Computed values

r2SCAN meta-GGA run on tetragonal La₂Pt₆AlB (I4mm, No. 107) finished: formation energy from the elements = -1.03 eV atom⁻¹
r2SCAN meta-GGA run on Nb4MoSn2Si (I4/mcm) finished: imaginary part of the dielectric constant due to interband transitions at 3 eV = 14, imaginary part of the dielectric constant due to interband transitions at 5 eV = 9.4
HSE06 hybrid DFT run on PbZr(BO3)2 (R-3c) finished: calculated band gap Eg = 5.48 eV
r2SCAN meta-GGA run on SrPtCuAs2 (P4/nmm) finished: As 4p PDOS per atom integrated over occupied states = 4.0, occupied As 4p band center relative to the Fermi level = -3.74 eV